When the aqueous equilibrium [Ce(C2H5NO2)(OH)(H2O)5]³⁺ + C2H4NO2⁻ ⇌ [Ce(C2H5NO2)2(OH)2(H2O)4]²⁺ (ligand, in any protonation state: glycinate) is calculated with r²SCAN-D4/SMD//B3LYP-D4 with 12 explicit outer waters (remark: the same calculation in ωB97M-V/SMD missed its lab check; the method's mean absolute error on like measurements is 2.9 log units), the log10 K_assoc at T = 25 °C is 8.6.
We ran r²SCAN-D4/SMD//B3LYP-D4 with 12 explicit outer waters on the aqueous equilibrium [Bi(C2H3N3)(H2O)7]³⁺ + C2H3N3 ⇌ [Bi(C2H3N3)2(H2O)6]³⁺ + H2O (ligand, in any protonation state: 1,2,4-triazole) (remark: the same calculation in ωB97M-V/SMD missed its lab check; the method's mean absolute error on like measurements is 2.9 log units) and found that its log10 K_assoc at T = 25 °C is 1.1.
When the addition of one C2H4NO2⁻ ligand to [Pt(C2H4NO2)(H2O)2]⁺ in water to form neutral [Pt(C2H4NO2)2] with loss of 2 H2O (ligand, in any protonation state: glycinate) is calculated with LC-ωPBE-D3(BJ)/SMD//B3LYP-D4 with no outer waters (remark: the same calculation in ωB97M-V/SMD missed its lab check; the method's mean absolute error on like measurements is 10.4 log units), the log10 K_assoc at T = 25 °C is 25.7.
When the reaction [Pt(C3H4N2)(H2O)3]²⁺ + C3H4N2 ⇌ [Pt(C3H4N2)2(H2O)2]²⁺ + H2O in aqueous solution (ligand, in any protonation state: pyrazole) is calculated with PBE0-D3(BJ)/SMD//B3LYP-D4 with 12 explicit outer waters (remark: the same calculation in ωB97M-V/SMD missed its lab check; the method's mean absolute error on like measurements is 3.3 log units), the log10 K_assoc at T = 25 °C is 11.6.
When the conversion of [Ni(C2H8N2)2(H2O)2]²⁺ to [Ni(C2H8N2)3]²⁺ in water with uptake of one C2H8N2 and loss of 2 H2O (ligand, in any protonation state: ethylenediamine) is calculated with PBE0-D3(BJ)/SMD//B3LYP-D4 with no outer waters (remark: the same calculation in ωB97M-V/SMD missed its lab check; the method's mean absolute error on like measurements is 10.0 log units), the log10 K_assoc at T = 25 °C is 10.4.
We ran DLPNO-CCSD(T)/CBS//B3LYP-D4 plus ωB97M-V/SMD solvation with no outer waters on the conversion of [Ge(H2O)4]²⁺ to dissolved [Ge(C3H2O4)(H2O)] in water with uptake of one C3H2O4²⁻ and loss of 3 H2O (ligand, in any protonation state: malonate) (remark: the same calculation in ωB97M-V/SMD missed its lab check; the method's mean absolute error on like measurements is 9.5 log units) and found that its log10 K_assoc at T = 25 °C is 31.8.
We ran PBE0-D3(BJ)/SMD//B3LYP-D4 with no outer waters on the formation of [Ce(C3H6NO2)(H2O)6]²⁺ and 2 H2O from [Ce(H2O)8]³⁺ and C3H6NO2⁻ in aqueous solution (ligand, in any protonation state: β-alaninate) (remark: the same calculation in ωB97M-V/SMD missed its lab check; the method's mean absolute error on like measurements is 10.0 log units) and found that its log10 K_assoc at T = 25 °C is 10.5.
We ran PBE0-D3(BJ)/SMD//B3LYP-D4 with no outer waters on the aqueous equilibrium [Cr(H2O)6]³⁺ + C10H12N2O8⁴⁻ ⇌ [Cr(C10H12N2O8)]⁻ + 6 H2O (ligand, in any protonation state: ethylenediaminetetraacetate) (remark: the same calculation in ωB97M-V/SMD missed its lab check; the method's mean absolute error on like measurements is 10.0 log units) and found that its log10 K_assoc at T = 25 °C is 72.2.